Mg2SnO4 [P4122] by r2SCAN → bulk modulus 147 GPa
C3H8Cl5N2NaO2Os [P-1] by r²SCAN+rVV10 → electrons per atom (filled shells, N 2p) 3.3, band centre from the valence band top (filled shells, N 2p) -6.73 eV, electrons per atom (filled shells, H 1s) 0.5, band centre from the valence band top (filled shells, H 1s) -7.71 eV, electrons per atom (filled shells, Cl 3p) 5.4, band centre from the valence band top (filled shells, Cl 3p) -2.94 eV
MgCdCo2F8 [Cmmm] by r²SCAN+U → electrons per atom (filled shells, Cd 4d) 9.9, band centre from the valence band top (filled shells, Cd 4d) -6.39 eV, electrons per atom (filled shells, Co 3d) 7.1, band centre from the valence band top (filled shells, Co 3d) -2.10 eV, electrons per atom (filled shells, F 2p) 5.8, band centre from the valence band top (filled shells, F 2p) -3.86 eV
triclinic SrSc₂Se₄O₁₂ [P1̄] by r2SCAN → energy above hull 2 meV/atom, cohesive energy 4.82 eV/atom, density 3.95 g/cm³